First-principles data

compound, space group, method, remark, magnetic moment [μB per atom]
Ac3SnC, Pm-3m, r2SCAN+rVV10, -, 0.00
Hg4Cd5ZnTe2S8, C2, r2SCAN+rVV10, -, 0.00
Nb5Sb4, #87, r2SCAN, -, 0.00
Al3N4Y, #26, r2SCAN, -, 0.00
Ni12TaTi3, #187, r2SCAN, -, 0.00
Cu2CdGeTe2S2, C2, r2SCAN, -, 0.00
AlGeNi4Ti2, #123, r2SCAN, -, 0.00
BiTcO5, P212121, r2SCAN, -, 0.00
Cd16TeS15, Im-3m, r2SCAN+rVV10, -, 0.00
AuBiLa7O32Ta7, #1, r2SCANh, -, 0.00
Ag2ZnGeSe4, I-42m, r2SCAN+rVV10, -, 0.00
Al4Mo5N12Re, #189, r2SCAN, -, 0.00
NaGeON, Pna21, HSE06, -, 0.00
Al2Ni3Si2, #166, r2SCAN, -, 0.00
LiMgScNb6O11, P21/m, r2SCAN, -, 0.00
GeP3Sc4, #221, r2SCAN, -, 0.00
PtSi2, #58, r2SCAN, -, 0.00
K2Ba5Nb8O26, Immm, r2SCAN, -, 0.00
CaO4Sb2, #135, r2SCAN, -, 0.00
Be7Cu16Ge7PbSe32Si, #111, HSE06, -, 0.00
O7Pb2Ta2, #46, r2SCAN+rVV10, -, 0.00
HfLaO7SrTa, #74, r2SCAN, -, 0.00
As2Ga3In3Se6, #3, r2SCAN+rVV10, -, 0.00
As2LaLi3, #164, r2SCAN, -, 0.00
Sc4TiTa2N8, C2/m, r2SCAN, -, 0.00
CdTa27WSi8N40, R3m, r2SCAN, -, 0.00
Ir2Ru5V, #38, r2SCAN, -, 0.00
C9NaNb2Ta7, #10, r2SCAN, -, 0.00
Ag2CdS3SeSn, #8, r2SCAN+rVV10, -, 0.00
BiIrKO6, #44, r2SCAN, -, 0.00
Al4Fe13Si9, #83, r2SCAN, the magnetic order is undecided, 0.03
B5As3S3, Pna21, r2SCAN+rVV10, -, 0.00